crystal, symmetry, system, functional, result
(110)-oriented orthorhombic Ca2MgWN4 surface, Pmn21, 9.5 Å film, SCAN, electron affinity 1.3 eV
triclinic LaY5Ni4Au4, P1, -, HSE, volume 22 Å³/atom